Mo2AsS2 [P21/m, no. 11]
functional: r2SCAN
E_f: -0.7 eV per atom

V6O13 [C2/m, no. 12]
functional: r2SCAN+U
E_f: -2.4 eV per atom
measured: formation enthalpy -1062 kcal/mol (298 K)

Mg2SeS [R3m]
functional: r2SCAN
E_f: -1.5 eV per atom

α-BaHfP2O8
functional: r2SCAN+rVV10
E_f: -3.1 eV per atom